Computed values

At the DFT-r2SCAN level, ordered Zr<sub>0.5</sub>Ti<sub>0.5</sub>W<sub>2</sub> (#216) shows a magnetic moment per atom of 0.00 μB/atom.
According to an optimally tuned hybrid (PBE-based, with a spin-orbit correction), bismuth metasilicate (#36) has an offset of the lowest direct gap above the band gap, calculated with the optimally tuned hybrid of 0.09 eV.
At the DFT-r2SCAN level, Mn<sub>2</sub>Sr<sub>2</sub>O<sub>5</sub> (#55) shows a crystallographic density D<sub>x</sub> of 5.40 g/cc, a formation energy with respect to competing phases of -26 meV/atom and an E<sub>coh</sub> of 5.32 eV per atom.
According to DFT-r2SCAN, the (201) surface of Na2Ti2O5 (C2/m) has an E<sub>surf</sub> of 0.59 J/m2.
At the r²SCAN+rVV10 level, RbSbS<sub>3</sub> (#4) shows a crystallographic density D<sub>x</sub> of 3.44 g/cc, a formation energy with respect to competing phases of 40 meV/atom and an E<sub>coh</sub> of 3.23 eV per atom.
At the DFT-r2SCAN level, Sc<sub>5</sub>SbTe<sub>5</sub> (#12) shows an enthalpy of formation of -1.36 eV per atom.
According to derived from VASP (r²SCAN) and from the RPA on formation and cohesion (on r²SCAN's orbitals), Ru<sub>2</sub>CaGeN (#63) has a ΔE<sub>f</sub>(RPA) − ΔE<sub>f</sub>(DFT) of 0.15 eV per atom.
According to r²SCAN+rVV10, rock-salt HoSe (Fm-3m) has an enthalpy of formation of -1.99 eV per atom.
According to AFQMC on cohesion (against r²SCAN), Be<sub>3</sub>ZnSe<sub>4</sub> (#121) has an auxiliary-field quantum Monte Carlo correction to the cohesive energy of -0.01 eV per atom.
According to r²SCAN+U, Fe<sub>3</sub>O<sub>5</sub>B ludwigite (#55) has a bulk modulus B of 173 GPa.
According to DFT-r2SCAN, the (211) face of CsCl-type AlY (remark: perhaps lowered by a distortion) has an E<sub>surf</sub> of 1.15 J/m2.
According to DFT-HSE06, PaCF (#166) has a calculated direct band gap of 1.41 eV.